DFT results

Q: What does DFT (r2SCAN) give for the (011) surface of K2U3O8(IO3)4 in P-1 (ending in K over O)?
A: The surface energy γ is 0.24 J/m2.

Q: What does DFT (r2SCAN) give for the matlockite-type BaClF(1 0 0) surface in P4/nmm, tetragonal (terminated by BaClF over BaClF)?
A: The surface energy γ is 0.50 J/m2.

Q: What does DFT (r2SCAN) give for the YRh5(10-11) surface in P6/mmm, hexagonal (terminated by half a plane of Rh over Rh and YRh2)?
A: The surface energy γ is 1.99 J/m2.

Q: What does DFT (r2SCAN) give for the SrCuP(0001) surface in P63/mmc, hexagonal (terminated by half a plane of Sr over CuP)?
A: The surface energy γ is 1.16 J/m2.

Q: What does r²SCAN+U give for the Sr2CoWO6(0 0 1) surface in P-1, triclinic (terminated by half a plane of Co over O)?
A: The surface energy γ is 1.19 J/m2.

Task: estimate the DFT (r2SCAN) result for the Nd3FeGaSe7(10-10) surface in P63, hexagonal (terminated by half a plane of Fe over Se, Se, Se, Nd, Nd, Se, GaSe, Nd, Se, Se, Se, Se, Nd, GaSe, Se, Nd, Nd, Se, Se, Se, 2 Fe and Se).
Answer: surface energy γ 0.50 J/m2

Task: estimate the DFT (r2SCAN) result for the SrSeO3(0 1 0) surface in P21/m, monoclinic (terminated by O over SrSeO).
Answer: surface energy γ 0.53 J/m2

Task: estimate the DFT (r2SCAN) result for the MgScRhO4(1 0 1) surface in Imma, orthorhombic (terminated by half a plane of Sc over Mg).
Answer: surface energy γ 1.89 J/m2

Q: What does DFT (r2SCAN) give for the YNiAl3(1 0 0) surface in Pnma, orthorhombic (terminated by Al over NiAl)?
A: The surface energy γ is 1.68 J/m2.

Task: estimate the DFT (r2SCAN) result for the Bi4Ru2O11(0 1 0) surface in P-1, triclinic (terminated by BiO over O and Bi).
Answer: surface energy γ 0.60 J/m2

Task: estimate the DFT (r2SCAN) result for the (100) surface of SmPtSn in Pnma (ending in Sm over Sn).
Answer: surface energy γ 1.24 J/m2

Q: What does DFT (r2SCAN) give for the Mg3ZnO4(0 0 1) surface in Pmmm, orthorhombic (terminated by half a plane of ZnO over MgO)?
A: The surface energy γ is 1.64 J/m2.

Task: estimate the DFT (r2SCAN) result for the GdFeO3-type BiMnO3(1 0 0) surface (terminated by 2 O over Bi).
Answer: surface energy γ 0.69 J/m2

Task: estimate the DFT (r2SCAN) result for the Cs2RbCo(CN)6(1 0 -1) surface in P21/c, monoclinic (terminated by N (out of CN2) over CN (out of CN2) and N).
Answer: surface energy γ 0.22 J/m2

Task: estimate the DFT (r2SCAN) result for the CaS3O10(0 1 0) surface in P21/c, monoclinic (terminated by O (out of SO) over O, O, S (out of SO) and SO).
Answer: surface energy γ 0.25 J/m2

Task: estimate the DFT (r2SCAN) result for the Heusler Co2MnSb(1 1 0) surface (terminated by Co2MnSb over Co2MnSb).
Answer: surface energy γ 1.60 J/m2

Q: What does DFT (r2SCAN) give for the (010) surface of beta-MoO3 in P21/c (ending in O over half a plane of O and Mo)?
A: The surface energy γ is 0.39 J/m2.

Task: estimate the DFT (r2SCAN) result for the (101) surface of ScGeSe in P4/nmm (ending in Se over Ge).
Answer: surface energy γ 0.69 J/m2

Task: estimate the DFT (r2SCAN) result for the ScRuPdGa(1 1 0) surface in F-43m, cubic (terminated by ScRuPdGa over ScRuPdGa).
Answer: surface energy γ 1.70 J/m2

Q: What does DFT (r2SCAN) give for the (310) surface of NiCoCr4S8 in F-43m (ending in half a plane of S over Cr (out of NiCoCr2), half a plane of S, half a plane of Cr2S4, half a plane of S, NiCoCr (out of NiCoCr2), half a plane of S and Cr2S4)?
A: The surface energy γ is 0.98 J/m2.

As measured, ZnSe (F-43m) has a surface energy of 0.6 J/m² ((110) face, fracture energy, fracture experiments).
Q: What does DFT (r2SCAN) give for the 6H-ZnSe(21-30) surface (terminated by ZnSe over ZnSe)?
A: The surface energy γ is 0.52 J/m2.

Task: estimate the DFT (r2SCAN) result for the Sc2CoAl4Ge2(1 0 3) surface in I4/mmm, tetragonal (terminated by Sc over Al).
Answer: surface energy γ 1.63 J/m2

Task: estimate the DFT (r2SCAN) result for the BaMg2Ge2(1 0 1) surface in I4/mmm, tetragonal (terminated by half a plane of Ba over Mg).
Answer: surface energy γ 0.83 J/m2

Task: estimate the r²SCAN+rVV10 result for the C8H8BF2LiN2O4(1 0 0) surface in P21/m, monoclinic (terminated by F (out of C2F) over B, O2F, 2 C, 2 H, 2 O, 2 H, 2 H, 2 C, Li, 2 C (out of C2F) and C2H2).
Answer: surface energy γ 0.20 J/m2

Measurements on InAs (F-43m) find a surface energy of 0.43 J/m² (single crystal, (110) face, indentation).
Task: estimate the DFT (r2SCAN) result for the rock salt InAs(1 1 0) surface in Fm-3m, cubic (terminated by InAs over InAs).
Answer: surface energy γ 0.59 J/m2

Q: What does DFT (r2SCAN) give for the (0 0 1) facet of Y2O2(O2) in C2/m, monoclinic (terminated by O over Y)?
A: The surface energy γ is 1.06 J/m2.

Q: What does DFT (r2SCAN) give for the B82-Zr2Al(11-20) surface (terminated by Zr2Al over Zr2Al)?
A: The surface energy γ is 1.79 J/m2.

Task: estimate the DFT (r2SCAN) result for the Rb2BeF4(0 1 0) surface in Pnma, orthorhombic (terminated by F over Rb2BeF2).
Answer: surface energy γ 0.33 J/m2

Q: What does r²SCAN+rVV10 give for the (0001) surface of Ge2Te3 in P-31m (ending in 3 Te over Ge)?
A: The surface energy γ is 0.18 J/m2.

Q: What does DFT (r2SCAN) give for the HgZn2S3(0 1 0) surface in Fdd2, orthorhombic (terminated by HgZnS2 over S)?
A: The surface energy γ is 0.39 J/m2.

Task: estimate the DFT (r2SCAN) result for the V2W5(4 0 1) surface in C2/m, monoclinic (terminated by V2W5 over V2W5).
Answer: surface energy γ 3.42 J/m2

Q: What does DFT (r2SCAN) give for the Ti8Al4CO3(0001) surface in P-3m1, trigonal (terminated by half a plane of O over Ti, Al, Ti, O, Ti, Al and Ti)?
A: The surface energy γ is 1.84 J/m2.